Computed values

Task: estimate the HSE06 result for tetragonal NaTaO3 [P4/mbm].
Answer: computed band gap 3.79 eV
Measurements on NaTaO3 (perovskite, Pnma) find a band gap of 4.0 eV (powder, solid-state synthesis at 850 °C).

Q: What does r2SCAN give for CaTi2S4 [P-1]?
A: The total magnetic moment per atom is 0.00 μB per atom.

Task: estimate the r2SCAN result for Ga2K2O7Sb2 [P-3, trigonal].
Answer: mass density 4.05 g/cm3, E_hull (compound itself excluded from the hull) -29 meV atom⁻¹ and crystal binding energy relative to isolated atoms 4.34 eV atom⁻¹

Q: What does r2SCAN+rVV10, for the best-conducting or the mean polarisation give for Ca3N (calcium nitride) [P-3m1, trigonal] (remark: above a zero of ε1 at 2.58 eV that is too damped to count)?
A: The lowest plasmon resonance energy (max-conductivity or avg. polarization) is 10.54 eV.

Task: estimate the r2SCAN+rVV10 result for wulfenite (MoO4Pb) [I41/a, tetragonal].
Answer: bulk modulus 80 GPa
As measured, MoO4Pb (I41/a) has a bulk modulus of 64 GPa (scheelite type, 298 K, K' fixed at 4).

Q: What does HSE06 give for AlTi2O5 (aluminum titanium oxide) [C2/m, monoclinic]?
A: The ΔHf is -3.12 eV atom⁻¹.

Task: estimate the G0W0 with spin-orbit coupling result for BaInO6SbSr [F-43m, cubic].
Answer: computed band gap 3.44 eV

Task: estimate the r2SCAN+U result for Ag2V2O7 (silver vanadium oxide) [P-1, triclinic].
Answer: bulk modulus 55 GPa

Task: estimate the r2SCAN result for the (11-1) surface of Ca2FeIrO6 [P21/c].
Answer: surface energy σ 1.38 J m⁻²

Q: What does r2SCAN+rVV10 give for the Ni-Ru compound Ni8Ru [I4/mmm, tetragonal]?
A: The mean atomic volume is 10.9 A^3/atom.

Task: estimate the a fit to the RPA's screening (on r2SCAN's bands) result for chalcopyrite P2SnZn.
Answer: inverse screening length 1.22 Å⁻¹

Q: What does HSE06, on the structure from r2SCAN, of the electrons alone, at long wavelengths give for ilmenite-type GeMgO3 [R-3, rhombohedral]?
A: The refractive index n (HSE06) is 1.817 and the birefringence at the HSE06 level is 0.076.
In experiments on GeMgO3 (phase not stated), the refractive index is 1.759 (at 589 nm, greatest principal value).

Task: estimate the AMSET without the carriers' screening of phonons (r2SCAN's bands fitted to HSE06's, with spin-orbit coupling) result for Cd2S4Si [I-42m, tetragonal].
Answer: Fröhlich scattering fraction for electrons in the impurity-free crystal at 600 K 96 %, best-to-worst-axis S²σ ratio at 600 K from AMSET, at the electron concentration that maximizes the best-axis S²σ 1.2, n-type PF_max at 600 K (AMSET, best axis) 2.7 μW/(cm K²), σ (AMSET, ne = 10¹⁹ cm⁻³, T = 600 K) 43 S/cm and AMSET-calculated mobility at 600 K for an electron concentration of 10¹⁹ cm⁻³ 27 cm²/(V s)

Task: estimate the HSEsol result for ScSbTe [Pnma].
Answer: total magnetic moment per atom 0.00 μB per atom

Task: estimate the r2SCAN+Gutzwiller result for Co7Pt6 [R-3m].
Answer: DFT+Gutzwiller mass renormalization 1.23 and RMS local magnetic moment along one axis on the most magnetic site (Gutzwiller approximation) 1.47 μB

Task: estimate the r2SCAN result for Nb5Si3 (niobium silicide) [I4/mcm, tetragonal].
Answer: ρph(300 K) along the best-conducting direction (r2SCAN, SOC-corrected where applicable) 50.39 μΩ cm

Q: What does r2SCAN give for AsBeGeP [Cc, monoclinic]?
A: The κ_lat along the a axis at 300 K from the phonon Boltzmann equation in r2SCAN is 47.28 W/m-K, the component of the lattice thermal conductivity tensor along b at 300 K (DFT-r2SCAN, BTE) is 46.41 W/m-K, the c-axis κ_lat at 300 K from first-principles Boltzmann transport (r²SCAN) is 50.48 W/m-K, the MFP below which phonons contribute 50% of κ_lat at 300 K (r²SCAN, BTE) is 407.1 nm, the average LTC at 300 K excluding isotope scattering, from r2SCAN Boltzmann transport calculations is 51.93 W/m-K and the r2SCAN BTE 4ph share of heat-carrying phonon scattering at T = 300 K is 5.0 %.

Q: What does r2SCAN+rVV10 give for the (010) facet of Si2Te [Cmcm, orthorhombic]?
A: The work function φ is 4.13 eV.

Q: What does r2SCAN+rVV10 give for Pr4Pt3Te (praseodymium platinum telluride) [P63/mmc, hexagonal]?
A: The ΔHf is -1.24 eV atom⁻¹.

Task: estimate the r2SCAN+rVV10 result for Bi4Cl2O5 [P21/c, monoclinic].
Answer: computed minimum direct band gap 3.64 eV

Q: What does r2SCAN give for β-CrHgO4?
A: The ΔHf is -1.33 eV atom⁻¹.

Task: estimate the r2SCAN+D4 result for skippenite (Bi2TeSe2) [R-3m].
Answer: ΔHf -0.35 eV atom⁻¹
As measured, it has a formation enthalpy of -128 kJ/mol.

Task: estimate the Boltzmann equation in r2SCAN result for Sr3In2P4 [C2/c].
Answer: fractional contribution of intermode tunnelling to κph at T = 300 K from the phonon Boltzmann equation in r2SCAN 16.26 %, ratio of maximum to minimum directional lattice thermal conductivity at 300 K from the Boltzmann transport equation with the r2SCAN functional 1.26, worst-direction phonon thermal conductivity kph at 300 K (Boltzmann transport, r2SCAN) 1.07 W/m-K, ⟨Γ/ω⟩ (phonon BTE, r2SCAN, 300 K) 2.97 % and avg. lattice thermal conductivity (LTC) at 300 K with the r2SCAN meta-GGA 1.18 W/m-K

Q: What does the Bethe-Salpeter equation for an X-ray absorption spectrum (on r2SCAN's bands) give for Ga3NO3 [R-3m, rhombohedral]?
A: The Bethe–Salpeter N 1s photoabsorption cross section at the lowest-energy peak is 2.64 Mb.